First-principles data

Task: estimate the BEEF-vdW result for Bi substituting for In in chalcopyrite CuInSe2 (I-42d) (1 in 8) (remark: doubtful: it includes the strain energy of another functional's geometry).
Answer: substitution energy E<sub>sub</sub> 1.12 eV